First-principles data

At the r2SCAN+U level, Yb2Co(SO4)2(TeO3)2 (P-1) shows a hull distance of 0.0 meV per atom, a calculated density of 5.27 g/cm3 and a formation energy with SOC of -2.027 eV/atom.
According to HSE, cubic In8IrO8 (Fm-3m) has a computed band gap in one spin channel of 1.95 eV.
According to r²SCAN, orthorhombic Ba2AgZn3 (Fmmm) has a DOS(E_F) of 0.62 per eV per atom.
At the r²SCAN level, triclinic LaVON2 (P1) shows a mean net atomic charge of La from Bader analysis of 2.06 e, a mean net atomic charge of V from Bader analysis of 2.04 e, a mean net atomic charge of O from Bader analysis of -1.28 e and a mean net atomic charge of N from Bader analysis of -1.41 e.
According to r2SCAN+rVV10 shifted to the HSE06 gap, C8H10FeN4O6S2 (P-1) has an index of refraction at 60° to the b-axis for a wavelength of 589 nm of 1.55, a refractive index at 589 nm in a direction 28° from the a axis of 1.94 and a RI at 589 nm (35° from the c axis) of 1.99.
At the r2SCAN+rVV10 level, CaInBi4 (Cmcm) shows an absorption cross section per unit volume of a small sphere in water from 400 to 700 nm of 16 μm²/μm³ and an absorption cross section per unit volume of a small sphere in water from 700 to 1350 nm of 2.2 μm²/μm³.
At the r²SCAN level, tetragonal TiTaCuAu (P4mm) shows a 5d orbital population per Au atom (occupied states) of 9.5 and a normalized first moment of the occupied Au 5d projected density of states about E_F of -5.64 eV.
At the r²SCAN level, Pt5AuZn6 (Cmmm) shows a platinum 5d density of states at the Fermi energy per eV per platinum atom of 0.13, a gold 5d density of states at the Fermi energy per eV per gold atom of 0.042 and a zinc 3d density of states at the Fermi energy per eV per zinc atom of 0.007.
At the r²SCAN level, orthorhombic K3TlF4 (Amm2) shows a volume per atom of 19.6 A^3/atom.
At the r²SCAN level, orthorhombic Ba2PtSi3 (Fmmm) shows a density of states at the Fermi level with spin-orbit coupling of 0.53 per eV per atom.
At the r²SCAN level, rhombohedral K6PbF8 (R-3) shows a m_h (∥ ab) of 33 m0 and a hole eff. mass (c direction) of 38 m0.
At the r²SCAN level, tetragonal LaIrPtAl2 (P4/nmm) shows a reflectance at 450 nm of 51 %, a reflectance at 550 nm of 51 %, a reflectance at 633 nm of 56 % and a reflectance at 650 nm of 56 %.
At the r²SCAN level, monoclinic Fe3Co2Pt4 (C2/m) shows an unsigned on-site spin magnetic moment (Co, w/ SOC) of 2.05 μB, an unsigned on-site spin magnetic moment (Pt, w/ SOC) of 0.36 μB and a total m_s (with SOC) of 14.55 μB per formula unit.
According to r2SCAN shifted to the HSE06 gap, monoclinic Ca4AcO(BO3)3 (Cm) has a RI at 589 nm (14° from the c axis) of 1.71, a b-axis refractive index at 589 nm of 1.73 and a refractive index at 589 nm in a direction 25° from the a axis of 1.75.
At the r²SCAN level, hexagonal CePdP (P63/mmc) shows a saturation magnetisation μ_0M_s of 0.19 T and a P(E_F) of 61 %.
According to r²SCAN, Y12Ni5Ga (Immm) has a gallium electric field gradient (V_zz) of 2.46 ×10²¹ V/m², an EFG asymmetry parameter η at the Ga site of 0.05, an abs(C_Q) for Ga of 10.2 MHz and a Ga NQR frequency ν_NQR (highest line) of 5.09 MHz.
At the r2SCAN+rVV10 level, cubic Fr2NaAmCl6 (Fm-3m) shows a 6d orbital population per Am atom (occupied states) of 1.9, a 5f orbital population per Am atom (occupied states) of 6.3, an Am 5f-band center vs. VBM (occupied states) of -0.64 eV, a 3p orbital population per Cl atom (occupied states) of 5.5 and a Cl 3p-band center vs. VBM (occupied states) of -2.54 eV.
According to r²SCAN, trigonal Y2Rh3In (P-3m1) has a 4d orbital population per Y atom (occupied states) of 2.0, a normalized first moment of the occupied Y 4d projected density of states about E_F of -2.81 eV, a 4d orbital population per Rh atom (occupied states) of 8.4, a normalized first moment of the occupied Rh 4d projected density of states about E_F of -2.55 eV, a 5s orbital population per In atom (occupied states) of 1.1 and a normalized first moment of the occupied In 5s projected density of states about E_F of -6.45 eV.
According to r²SCAN, tetragonal Zr2Mn2Ge2C (I4/mmm) has a volume per atom of 15.5 A^3/atom.
According to r²SCAN, rhombohedral La2Cu2Zn15 (R-3m) has a 5d orbital population per La atom (occupied states) of 3.3, a normalized first moment of the occupied La 5d projected density of states about E_F of -1.99 eV, a 4f orbital population per La atom (occupied states) of 0.2, a normalized first moment of the occupied La 4f projected density of states about E_F of -1.60 eV, a 3d orbital population per Cu atom (occupied states) of 9.8 and a normalized first moment of the occupied Cu 3d projected density of states about E_F of -2.94 eV.
According to r²SCAN, tetragonal Mg2NbRh4In (P4/mmm) has an incompressibility of 171 GPa.
According to r²SCAN, monoclinic W2Ni3Ir4 (C2/m) has a DOS(E_F) of 0.92 per eV per atom.
At the r2SCAN+rVV10 level, monoclinic Y6CoTe5 (C2/m) shows a density of states at the Fermi level with spin-orbit coupling of 0.21 per eV per atom.
According to HSE, orthorhombic La4N2S3 (Pnnm) has a computed minimum direct band gap of 2.54 eV and a computed SOC-corrected band gap of 1.93 eV.
At the r²SCAN level, tetragonal Rh2IrGa3 (P4/mmm) shows a reflectance at 450 nm of 47 %, a reflectance at 550 nm of 46 %, a reflectance at 633 nm of 46 % and a reflectance at 650 nm of 46 %.
At the r²SCAN level, tetragonal TaNi2Zn (P4/mmm) shows a hyperbolic bandwidth of 0.00 eV and a mean imaginary part of the interband dielectric function from 800 to 2500 nm of 39.
At the r²SCAN level, Ti2Co3 (I4/mmm) shows a stiffness matrix element C11 of 270 GPa, a stiffness matrix element C12 of 117 GPa, a stiffness matrix element C13 of 107 GPa, a stiffness matrix element C33 of 255 GPa, a stiffness matrix element C44 of 96.9 GPa and a stiffness matrix element C66 of 113 GPa.
According to r²SCAN, orthorhombic BaCaPt10 (Pmmm) has an abs(C_Q) for Ca of 3.17 MHz and a Ca NQR frequency ν_NQR (highest line) of 0.679 MHz.
According to r²SCAN, monoclinic LaY3Co (C2/m) has a modulus of rigidity of 19.9 GPa, an elastic modulus of 51.8 GPa, a Poisson's coefficient ν of 0.30, a calculated density of 5.20 g/cm3, an inverse volume compressibility of 42.5 GPa and a universal anisotropy of 0.34.
According to r²SCAN, tetragonal Na4SnS4 (P-421c) has a modulus of rigidity of 12.0 GPa, an elastic modulus of 31.1 GPa, a Poisson's coefficient ν of 0.30, a calculated density of 2.64 g/cm3, an inverse volume compressibility of 25.1 GPa and a universal anisotropy of 0.71. In the lab, Na4SnS4 (P-421c) shows a density of 2.64 g/cm³ (tetragonal, directly measured).
At the r²SCAN level, Hf2Ni3Cu4 (C2/m) shows a density of states at the Fermi level with spin-orbit coupling of 0.36 per eV per atom and a SOC-corrected cohesive energy of 4.91 eV/atom.
At the r2SCAN+rVV10 shifted to the HSE06 gap level, monoclinic KCdAuS2 (P2/c) shows a refractive index nearly perpendicular to (100) at a wavelength of 589 nm of 2.37, a RI at 589 nm (4° from the c axis) of 2.38 and a b-axis refractive index at 589 nm of 2.40.